DFT results

corundum (Al2O3), zirconium–carbon defect pair (Zr_Al–C_Al), charge -1, spin 1/2, about C1 symmetry, nucleus: O with 1 C at 1.28 Å and 3 Al at 1.90 to 2.23 Å, 1.28 Å from the atom with the most spin
functional: r2SCAN on HSE06 geometries
remark: this charge is never the stable one; the sign means little, as η is near 1
eQV_zz/h at the ¹⁷O nucleus: -4.16 MHz